DFT results

Calculations on Sc4ZnGa intermetallic (P4mm, no. 99) with r²SCAN yield a ρ of 4.07 g cm⁻³, a signed distance to the hull of all other phases (positive above) of 116 meV/atom, a cohesive energy Ec of 3.69 eV atom⁻¹ and a DOS at EF of 0.61 per eV per atom. Calculations on antifluorite Be2B (Fm-3m) with r²SCAN yield a ρ of 2.01 g cm⁻³, a signed distance to the hull of all other phases (positive above) of 106 meV/atom, a cohesive energy Ec of 4.54 eV atom⁻¹ and a DOS at EF of 0.24 per eV per atom. In experiments on it, the density is 1.89 g/cm³ (theoretical density). With r²SCAN+rVV10, we obtain for anhydrous lithium hydroxide (Imm2, no. 44) a ρ of 1.88 g cm⁻³, a signed distance to the hull of all other phases (positive above) of 102 meV/atom and a cohesive energy Ec of 3.83 eV atom⁻¹. Experiment gives LiOH (P4/nmm) a density of 1.45 g/cm³ (298 K) and a cohesive energy of 263.68 kcal/mol (single crystal, 0 K). With r²SCAN, we obtain for the sodium thallium sulfide NaTlS2 (R-3m, no. 166) a ρ of 5.44 g cm⁻³, a signed distance to the hull of all other phases (positive above) of 6 meV/atom and a cohesive energy Ec of 2.95 eV atom⁻¹. With r²SCAN, we obtain for beta-NaCaAlF6 a ρ of 2.92 g cm⁻³, a signed distance to the hull of all other phases (positive above) of -1 meV/atom and a cohesive energy Ec of 5.16 eV atom⁻¹. Calculations on HfSnS3 (Pnma) with r²SCAN yield a ρ of 5.29 g cm⁻³, a signed distance to the hull of all other phases (positive above) of -15 meV/atom and a cohesive energy Ec of 4.99 eV atom⁻¹. In experiments on HfSnS3 (Pnma), the density is 5.578 g/cm³ (orthorhombic, calculated from X-ray cell). Calculations on the bismuth aluminum oxide BiAlO4 (I41md, no. 109) with r²SCAN yield a ρ of 7.39 g cm⁻³, a signed distance to the hull of all other phases (positive above) of 97 meV/atom and a cohesive energy Ec of 4.72 eV atom⁻¹. With r²SCAN+U, we obtain for the manganese iron chloride Mn2FeCl6 (Pbcn, no. 60) a ρ of 3.21 g cm⁻³ and a signed distance to the hull of all other phases (positive above) of 23 meV/atom. Calculations on Gd7O3N5 (R3m, no. 160) with PBE yield a ρ of 8.35 g cm⁻³ and a cohesive energy Ec of 6.14 eV atom⁻¹. With r²SCAN, we obtain for CsCd2 intermetallic (I4/mmm, no. 139) a ρ of 4.96 g cm⁻³, a cohesive energy Ec of 0.98 eV atom⁻¹ and a DOS at EF of 0.188 per eV per atom. Calculations on nickel manganite (Imma, no. 74) with r²SCAN+U yield a ρ of 5.21 g cm⁻³ and a signed distance to the hull of all other phases (positive above) of 17 meV/atom. Calculations on the praseodymium copper antimonide PrCuSb2 (P4/nmm, no. 129) with r²SCAN+rVV10 yield a ρ of 7.70 g cm⁻³ and a DOS at EF of 0.287 per eV per atom. With r²SCAN+U, we obtain for the barium uranium zirconium oxide Ba2U2ZrO10 (I4/mmm, no. 139) (non-spin-polarized) a ρ of 7.51 g cm⁻³. Calculations on the praseodymium manganese oxide Pr2Mn2O7 (Fd-3m, no. 227) with r²SCAN+U yield a ρ of 6.24 g cm⁻³ and a signed distance to the hull of all other phases (positive above) of 41 meV/atom. Calculations on orthorhombic SrTcO3 with r²SCAN yield a ρ of 6.27 g cm⁻³ and a cohesive energy Ec of 5.74 eV atom⁻¹. Calculations on Mg4P2Te (R-3m, no. 166) with r²SCAN+rVV10 yield a ρ of 2.67 g cm⁻³ and a cohesive energy Ec of 3.11 eV atom⁻¹.